Simulation summary

Calculations on the dissociation of adsorbed CH3CH2OH into adsorbed CH3CHOH and H on CH2CHCH2-precovered Mo(110) (2.7 CH2CHCH2 per nm²) (1.12 nm² surface supercell) with RPBE//rev-vdW-DF2 (remark: not checked against measurements) yield an energy of reaction with all species adsorbed separately of -0.02 eV.

With rev-vdW-DF2//r2SCAN+rVV10, we obtain for the etch step *ZnF2 + *O + HF(g) + HF(g) → *ZnF2-F + *O-H + HF(g), where F is shared with Zn and Zn (HF splitting its H-F bond over ZnF2 and O, with a second HF as the proton's relay) on fluorinated ZnO(0001) (wurtzite) with a bridging-F coverage of 5.6 nm⁻² (1.08 nm² supercell) (remark: not checked against measurements; other bonds change too; the polar slab has an unscreened field; the product isn't quite the equation's) an overall reaction energy (isolated reactants to isolated products) of -0.58 eV, a ΔE (separated reactants → adsorbed products) of -1.37 eV and a desorption energy of the gas-phase product of 0.79 eV.

With rev-vdW-DF2, we obtain for the reaction HfCpCl3* + H* → HfCl3* + CpH* on Si-terminated HfSi(210) (axes b < c < a) (remark: this method puts whole depositions too far uphill) an energy of reaction with all species adsorbed separately of 0.60 eV.

Calculations on the reaction Mo((CH3)3CN)2(CH3NCH2)(N(CH3)2)* → Mo((CH3)3CN)2(N(CH3)2)* + CH3NCH2* on Mo/Si-terminated tetragonal MoSi2(110) with RPBE//rev-vdW-DF2 (remark: this method puts whole depositions too far uphill) yield an energy of reaction with all species adsorbed separately of -1.66 eV.

With RPBE//rev-vdW-DF2, we obtain for the reaction Cu(cyclo[CCH2CH2CHCHCH2CH2CH])(hfac)* → Cu(hfac)* + cyclo[CCH2CH2CHCHCH2CH2CH]* on Al/Cu-terminated θ-CuAl2(101) (hfac: hexafluoroacetylacetonate) (remark: this method puts whole depositions too far uphill) an energy of reaction with all species adsorbed separately of -1.01 eV.

Calculations on the reaction Ti(N(CH3)2)3(NH3)(Cp)* → Ti(N(CH3)2)3(Cp)* + NH3* on N/Ti-terminated TiN(100) with optB88-vdW//rev-vdW-DF2 (remark: this method puts whole depositions too far uphill) yield an energy of reaction with all species adsorbed separately of -0.17 eV.

With optB88-vdW//rev-vdW-DF2, we obtain for H elimination from cyclo[C(CH3)CH2CH2CHCH]* giving MeCpH* + H* on Ir(100) (MeCpH: 1-methylcyclopentadiene) (remark: not checked against measurements) an energy of reaction with all species adsorbed separately of -0.80 eV.

Calculations on Al(C2H5)3Cl* + NiCl* → Al(C2H5)2Cl* + Ni(C2H5)Cl* on NiAl(100) (Al termination) with rev-vdW-DF2 (remark: this method puts whole depositions too far uphill) yield an energy of reaction with all species adsorbed separately of -0.75 eV.

Calculations on the reaction CH3OH* → CH3* + OH* on Rh(211) precovered with 1.7 hfac per nm² (1.78 nm² cell, hfac: hexafluoroacetylacetonate) with RPBE//rev-vdW-DF2 (remark: not checked against measurements; the layer has a lower arrangement that the search missed; the search may have missed a lower arrangement of the layer) yield an energy of reaction with all species adsorbed separately of -0.56 eV.

Calculations on iPr-amd ligand loss from adsorbed Al(iPr-amd)I2, giving AlI2* + iPr-amd* on Al-terminated Ni2Al3(10-11) (iPr-amd: N,N'-diisopropylacetamidinate) with RPBE//rev-vdW-DF2 (remark: this method puts whole depositions too far uphill) yield an energy of reaction with all species adsorbed separately of -1.24 eV.

Calculations on the reaction SiI2CH3* → CH3* + SiI2* on Si-terminated Mo5Si3(110) with RPBE//rev-vdW-DF2 (remark: not checked against measurements) yield an energy of reaction with all species adsorbed separately of -0.18 eV.

Calculations on the reaction O-H* + Y(MeCp)3 → O-Y(MeCp)2* + MeCpH (first ligand exchange) on hydroxylated α-Al2O3(0001), with 15.3 bridging OH per nm² (1.37 nm² surface cell) with r2SCAN+rVV10 (remark: not checked against measurements) yield an overall reaction energy ΔE (isolated reactants → isolated products) of -0.01 eV, an E(separated products) − E(separated reactants) at the best site found of -0.60 eV, an energy of the adsorbed products relative to the separated reactants, prior to desorption of -0.53 eV and a gaseous product desorption energy of 0.51 eV.

Calculations on the reaction Ca-O + NH3 → Ca-NH2 + H-O of one molecule with one Ca-O bond in amorphous CaMgSi2O6 (at one 2.36 Å bond picked as typical, with the attacked Ca bonded to 6 O, and the leaving O to 1 Si, 1 Mg and 1 Ca at angles of 104° and 129° to the bond) with PBE0-D3(BJ) on r2SCAN+rVV10 geometries (remark: the same calculation in r2SCAN+rVV10 missed its lab check on reaction energies; a learned potential made the glass; other bonds change too; the search is unsure in glasses with a metal; the attacked bond doesn't fully break) yield a reaction energy relative to the gas-phase molecule and the pristine glass (negative = exothermic) of 1.72 eV.

With RPBE//r2SCAN+rVV10, we obtain for the ligand transfer F* + Hacac → acac* + HF, which hands acac to a top Al atom (originally bonded to 5 F) on amorphous AlF3 (surface unit cell of 1.39 nm²) (remark: not checked against measurements; one site of one small amorphous model; the product has a lower form) an overall reaction energy, separated reactants to separated products of 0.82 eV and an E_des of the gaseous product of 1.05 eV.

Calculations on the reaction In-O + H2 → In-H + H-O of one molecule with one In-O bond in a-In2O3 (for one 2.23 Å In–O linkage taken as typical, its attacked In having 6 bonds to O and its outgoing O bridging 4 In at 101°, 103° and 114° to the linkage) with rev-vdW-DF2 on r2SCAN+rVV10 geometries (remark: the same calculation in r2SCAN+rVV10 missed its lab check on reaction energies; a learned potential made the glass; other bonds change too; the search is unsure in glasses with a metal; reducing the cations instead may be far more favourable) yield a reaction energy relative to the gas-phase molecule and the pristine glass (negative = exothermic) of 1.13 eV.

With r2SCAN on r2SCAN+rVV10 geometries, we obtain for the reaction Zr-O + CH3OH → Zr-OCH3 + H-O of one molecule with one Zr-O bond in a-ZrO2 (lowest identified by screening such bonds) (remark: the same calculation in r2SCAN+rVV10 missed its lab check on reaction energies; a learned potential made the glass; the search is unsure in glasses with a metal; the attacked bond doesn't fully break) a reaction energy relative to the gas-phase molecule and the pristine glass (negative = exothermic) of 0.20 eV.

With r2SCAN+rVV10//rev-vdW-DF2, we obtain for the reaction Al(C2H5)(acac)* → Al(acac)* + C2H5* on Al/Cu-terminated η2-CuAl(001) (axes b < c < a) (acac: acetylacetonate) (remark: this method puts whole depositions too far uphill) an energy of reaction with all species adsorbed separately of 0.70 eV.

With r2SCAN+rVV10, we obtain for the reaction Ti(NMe2)3* → Ti(NMe2)2* + NMe2* (further dissociation; following Ti(NMe2)4 → Ti(NMe2)3* + NMe2*; the grafted Ti is bonded to three Ta of the surface) on bare Ta(110) (1.23 nm² cell) (remark: not checked against measurements; the starting surface has a lower form) a reaction energy to the product, at the best site found of 0.04 eV.

With RPBE//r2SCAN+rVV10, we obtain for the reaction C2H5* + H* → C2H6(g) (recombinative desorption) at two top atoms that face each other across a trough (Ga-C2H5 and P-H) on otherwise clean GaP(110) surface (1.25 nm² surface cell) (remark: not checked against measurements) a ΔE_rxn (to separated products) of -0.87 eV, an energy of reaction to the adsorbed products, without desorption of -0.68 eV and a gaseous product desorption energy of -0.19 eV.

Calculations on the reaction N2H4 → NHNH2* + H* (dissociative adsorption) on adsorbate-free Ti(0001) (surface cell area 1.19 nm²) with rev-vdW-DF2//r2SCAN+rVV10 (remark: not checked against measurements; its electronic state is in doubt; r2SCAN+rVV10's magnetism here may be an artefact) yield an E(product) − E(separated reactants) of -3.81 eV.

With r2SCAN+rVV10, we obtain for the reaction H(g) + H* → H2(g) (abstraction by a radical) at a surface Si atom at a step's edge on 4H-SiC(000-1) with bilayer steps and an adsorbed H layer (surface cell area 2.62 nm²) (remark: not checked against measurements) a ΔE_rxn from the separated reactants to the adsorbed products, prior to desorption of -0.83 eV and a product desorption energy of 0.06 eV.

With RPBE//r2SCAN+rVV10, we obtain for the reaction N-H* + WF6 → N-WF5* + HF (first ligand exchange) on (NH2 + H)/GaN(10-10) at a coverage of one NH2 on each surface Ga and one H on each surface N (0.99 nm² surface cell) (remark: not checked against measurements; other bonds change too) an overall reaction energy ΔE (isolated reactants → isolated products) of -0.27 eV, an energy of the adsorbed products relative to the separated reactants, prior to desorption of -0.36 eV and a gaseous product desorption energy of 0.09 eV.

Calculations on the reaction O-H* + Ni(iPr-amd)2 → O-Ni(iPr-amd)* + HiPr-amd (first ligand exchange; iPr-amd = N,N'-diisopropylacetamidinato) on α-cristobalite SiO2(101) with 4.9 single silanols per nm² (1.63 nm² cell) with r2SCAN+rVV10 (remark: not checked against measurements; the path was followed in a higher electronic state) yield a ΔE_rxn from the separated reactants to the adsorbed products, prior to desorption of -1.70 eV and a product desorption energy of 1.28 eV.

With optB88-vdW//rev-vdW-DF2, we obtain for AlH2(acac)* → AlH(acac)* + H* over the Co(0001) slab (acac: acetylacetonate) (remark: this method puts whole depositions too far uphill) an energy of reaction with all species adsorbed separately of -0.92 eV.

Calculations on HCOOH* → HCO* + OH* on CH2CHCH2-precovered Ru(0001) (2.9 CH2CHCH2/nm²) (1.02 nm² surface supercell) with optB88-vdW//rev-vdW-DF2 (remark: not checked against measurements; an adsorbed state may be short-lived) yield an energy of reaction with all species adsorbed separately of -0.43 eV.

With r2SCAN+rVV10//rev-vdW-DF2, we obtain for adsorbed H2 reacting with adsorbed F to give adsorbed HF plus adsorbed H on the Al/Rh-terminated (110) surface of RhAl precovered with 9.9 F per nm² (1.01 nm² surface supercell) (remark: not checked against measurements; the surface itself rearranges; it may split as it lands; the layer rearranges into a lower form than its reference; the layer has a lower arrangement that the search missed; the search may have missed a lower arrangement of the layer; may include a further rebuilding of the surface) an energy of reaction with all species adsorbed separately of 0.55 eV.

With RPBE//r2SCAN+rVV10, we obtain for the reaction GaCl3(g) → GaCl2* + Cl* (dissociative adsorption; GaCl2 goes to the In atom and Cl to the N atom) at two bonded surface atoms (bare In and bare N) on bare InN(11-20) surface (surface cell area 1.40 nm²) (remark: not checked against measurements; other bonds change too) an E(product) − E(separated reactants) of -0.43 eV.

Calculations on the etch step (*Ge)2(*GeF)GeF + H(g) → (*Ge)2GeHF + *GeF• (H• breaking the Ge-Ge dimer bond) on (2×1)-reconstructed Ge(100) surface with each dimer atom capped by a single F (1.28 nm² supercell) with HSE06-D3(BJ)//r2SCAN+rVV10 (remark: not checked against measurements) yield an energy change on forming the product from the separated reactants of -1.81 eV.

With optB88-vdW//rev-vdW-DF2, we obtain for the reaction Mo(NH3)P(PF3)* → MoP(PF3)* + NH3* on Mo/N-terminated β-Mo2N(001) (remark: this method puts whole depositions too far uphill; the program warned about an electronic state) an energy of reaction with all species adsorbed separately of 0.01 eV.

Calculations on the reaction CH3* → CH2* + H* on Si-terminated NiSi2(111) precovered with 3.5 CH3 per nm² (1.15 nm² cell) with r2SCAN+rVV10//rev-vdW-DF2 (remark: not checked against measurements) yield an energy of reaction with all species adsorbed separately of 0.88 eV.

With RPBE//rev-vdW-DF2, we obtain for the reaction CO* → C* + O* on Al-terminated D023-ZrAl3(110) (remark: not checked against measurements) an energy of reaction with all species adsorbed separately of -1.10 eV.

With r2SCAN+rVV10, we obtain for the etch step *AuF + *F → AuF2(g) (the Au is an adatom, and takes F from the terrace) on F-covered Au(111) (0.9 F atoms per nm² on the terrace) (surface unit cell of 1.16 nm²) (remark: not checked against measurements) an energy change of the surface reaction up to the adsorbed products, without desorption of -0.45 eV.